DFT results

According to r2SCAN, calcium peroxide (space group C2/c) has a shortest distance between calcium and a neighbouring atom of 2.397 Å.